| Formula | Symmetry | Case | Functional | Result |
|---|---|---|---|---|
| MgZrPtAg | F-43m | - | SevenNet-0 (machine-learned potential) | ΔEf -0.59 eV/atom |
| Ba2CuAu | P6_3/mmc | -1.5% [1-100] uniaxial strain | HSE06 | calculated E_gap 0.00 eV |